DFT results

SiHF₃* on Mo(321) by r²SCAN+rVV10//rev-vdW-DF2 (remark: the same calculation in rev-vdW-DF2 missed its lab check on binding energies; some starts fell apart, so it may be short-lived) => ΔG_ads (harmonic approximation, 200 °C, 10 Pa) 0.57 eV, ΔG_ads (harmonic approximation, 300 °C, 10 Pa) 0.79 eV, ΔG_ads (harmonic approximation, 400 °C, 10 Pa) 1.01 eV
180° domain wall on the (21-30) plane in wurtzite MgSe, an IDB* with a kink every 2½ cells, whose step moves those kinks, at -3% biaxial strain across the polar axis by r2SCAN meta-GGA (remark: not checked against measurements) => σDW 111 mJ/m², Peierls barrier of the domain wall per unit area 84.3 mJ/m², polarization change across the domain wall 111.4 μC/cm²
amorphous SiO₂ film surface with an areal OH density of 4.1/nm², reaction O-H* + HfCl4 → O-HfCl3* + HCl at a full inhibitor layer of tris(dimethylamino)(methyl)silane (bound by SiMe(NMe2)3 + H* → SiC5H15N2* + C2H7N; 1.4 per nm²), less one molecule per cell,, 1.45 nm² cell by rev-vdW-DF2//r²SCAN+rVV10 (remark: not checked against measurements; one patch of a glass that a learned potential made; the slab has a lower form) => transition-state level, with the zero of energy at the separated reactants -0.60 eV, reaction barrier from the adsorbed state 0.59 eV, increase in TS energy caused by the inhibitor, relative to the uninhibited surface, each at its best site -0.13 eV, ΔEr for forming the adsorbed products from the non-interacting reactants -0.94 eV, energy of the separated products relative to the separated reactants -0.53 eV
dissociative electron ionisation of an isolated C₂F₃ molecule into CF₂C⁺, atomic fluorine and 2 outgoing electrons, parent molecule: trifluorovinyl radical by B2GP-PLYP-D3(BJ)//ωB97X-D3(BJ) (remark: not checked against measurements) => thermochemical onset at 0 K 15.24 eV